Calculated properties

1. protolytic elimination of H2 from GeH2(NH2)2 + NH3 to form GeH(NH2)3 in the gas phase: r2SCAN-D4//ωB97X-D3(BJ) enthalpy of reaction at 298 K -17.0 kJ mol⁻¹
2. the gas-phase protolysis CrO2Cl2 + CH3CH(CH3)OH → CrO2(CH3CH(CH3)O)Cl + HCl: r2SCAN-D4//ωB97X-D3(BJ) (remark: the same calculation in ωB97M-V missed its lab check on transition metals' reaction enthalpies) enthalpy of reaction at 298 K -18.8 kJ mol⁻¹
3. ligand redistribution Ta(C2H5)(CH3)3Cl(g) + Zn(C2H5)2(g) → Ta(C2H5)2(CH3)3(g) + Zn(C2H5)Cl(g): PW6B95-D3(BJ)//ωB97X-D3(BJ) (remark: not checked against measurements) enthalpy of reaction at 298 K 18.4 kJ mol⁻¹
4. formation of MoO2(SiHCl2)Cl from MoO2Cl2 and SiHCl via gas-phase insertion: PBE0-D3(BJ)//ωB97X-D3(BJ) (remark: the same calculation in ωB97M-V missed its lab check on transition metals' reaction enthalpies; a species has a lower, rearranged form) enthalpy of reaction at 298 K -179.9 kJ mol⁻¹
5. abstraction reaction OH + Cu(Me-amd) → H2O + Cu(CH3NC(CH3)NCH2) (gas phase), Me-amd: N,N'-dimethylacetamidinate: ωB97M-V//ωB97X-D3(BJ) (remark: this method missed its lab check on transition metals' reaction enthalpies) enthalpy of reaction at 298 K -154.6 kJ mol⁻¹, Gibbs free energy of reaction at 100 °C and 1 bar -153.2 kJ mol⁻¹, Gibbs free energy of reaction at 200 °C and 1 bar -153.2 kJ mol⁻¹, Gibbs free energy of reaction at 300 °C and 1 bar -153.2 kJ mol⁻¹, Gibbs free energy of reaction at 400 °C and 1 bar -153.3 kJ mol⁻¹
6. protolytic elimination of HCl from W(NH2)2Cl4 + NH3 to form W(NH2)3Cl3 in the gas phase: ωB97M-V//ωB97X-D3(BJ) (remark: this method missed its lab check on transition metals' reaction enthalpies) enthalpy of reaction at 298 K 6.8 kJ mol⁻¹, Gibbs free energy of reaction at 100 °C and 1 bar 8.3 kJ mol⁻¹, Gibbs free energy of reaction at 200 °C and 1 bar 8.0 kJ mol⁻¹, Gibbs free energy of reaction at 300 °C and 1 bar 7.5 kJ mol⁻¹, Gibbs free energy of reaction at 400 °C and 1 bar 6.8 kJ mol⁻¹
7. the gas-phase addition MoO2Cl2 + HCOOH → MoO(HCOO)(OH)Cl2: PW6B95-D3(BJ)//ωB97X-D3(BJ) (remark: not checked against measurements) enthalpy of reaction at 298 K 1.4 kJ mol⁻¹
8. homogeneous gas-phase silylation step CuI + SiHCl3 → Cu(SiCl3) + HI: CCSD(T)//ωB97X-D3(BJ) (remark: not checked against measurements) enthalpy of reaction at 298 K 95.5 kJ mol⁻¹
9. the gas-phase protolysis TaHBr4 + H2 → TaH2Br3 + HBr: PW6B95-D3(BJ)//ωB97X-D3(BJ) (remark: the same calculation in ωB97M-V missed its lab check on transition metals' reaction enthalpies) enthalpy of reaction at 298 K 136.2 kJ mol⁻¹
10. protolytic elimination of HCl from MoO(OH)Cl3 + H2O to form MoO(OH)2Cl2 in the gas phase: PW6B95-D3(BJ)//ωB97X-D3(BJ) (remark: the same calculation in ωB97M-V missed its lab check on transition metals' reaction enthalpies) enthalpy of reaction at 298 K -1.3 kJ mol⁻¹
11. gas-phase reaction CoCp(CO)2 + SiH(OSiH3)3 → CoH(CO)2 + Si(OSiH3)3(cyclo[CHCHCHCHCH]), second reactant: a molecular model of a hydride; surface modeled: silica: PW6B95-D3(BJ)//ωB97X-D3(BJ) (remark: not checked against measurements) enthalpy of reaction at 298 K 180.8 kJ mol⁻¹
12. gas-phase protolysis Pt(CH3)2CpF + HF → Pt(CH3)CpF2 + CH4: PW6B95-D3(BJ)//ωB97X-D3(BJ) (remark: the same calculation in ωB97M-V missed its lab check on transition metals' reaction enthalpies) enthalpy of reaction at 298 K 23.8 kJ mol⁻¹
13. the gas-phase oxidative addition Ir(hfac)(CO) + HI → IrH(hfac)I(CO), hfac: hexafluoroacetylacetonate: ωB97M-V//ωB97X-D3(BJ) (remark: this method missed its lab check on transition metals' reaction enthalpies) enthalpy of reaction at 298 K -232.0 kJ mol⁻¹, Gibbs free energy of reaction at 100 °C and 1 bar -176.0 kJ mol⁻¹, Gibbs free energy of reaction at 200 °C and 1 bar -160.3 kJ mol⁻¹, Gibbs free energy of reaction at 300 °C and 1 bar -144.7 kJ mol⁻¹, Gibbs free energy of reaction at 400 °C and 1 bar -129.2 kJ mol⁻¹
14. protonolysis reaction IrCl3 + (CH3)2NNH2 → Ir(CH3N(CH3)NH)Cl2 + HCl in the gas phase: r2SCAN-D4//ωB97X-D3(BJ) (remark: the same calculation in ωB97M-V missed its lab check on transition metals' reaction enthalpies; strong spin-orbit coupling is left out) enthalpy of reaction at 298 K -73.8 kJ mol⁻¹
15. the gas-phase reaction WF6 + Si(OH)3(Si(OH)3) → W(Si(OH)3)F5 + SiF(OH)3, second reactant: a molecular model of an oxygen vacancy, which is an Si-Si bond; surface modeled: silica: ωB97M-V//ωB97X-D3(BJ) (remark: not checked against measurements) enthalpy of reaction at 298 K -31.6 kJ mol⁻¹, Gibbs free energy of reaction at 100 °C and 1 bar -44.4 kJ mol⁻¹, Gibbs free energy of reaction at 200 °C and 1 bar -47.8 kJ mol⁻¹, Gibbs free energy of reaction at 300 °C and 1 bar -51.1 kJ mol⁻¹, Gibbs free energy of reaction at 400 °C and 1 bar -54.3 kJ mol⁻¹
16. protonolysis reaction Co(CH2CHCH2)(CO)3 + CH3CH(CH3)OH → Co(CH3CH(CH3)O)(CO)3 + CH3CHCH2 in the gas phase: PW6B95-D3(BJ)//ωB97X-D3(BJ) (remark: the same calculation in ωB97M-V missed its lab check on transition metals' reaction enthalpies) enthalpy of reaction at 298 K 21.1 kJ mol⁻¹